Simulation summary

crystal; symmetry; method; result
filled skutterudite BaIr4As12; -; DFT (r2SCAN); "Ir–As nearest-neighbor distance 2.49 Å; Ba–As nearest-neighbor distance 3.30 Å"
Ba2NdBiO6; C2/m; DFT (r2SCAN); "average volume of barium atoms by Bader partitioning 24.1 Å³; average volume of neodymium atoms by Bader partitioning 16.0 Å³; average volume of bismuth atoms by Bader partitioning 12.3 Å³; average volume of oxygen atoms by Bader partitioning 15.1 Å³"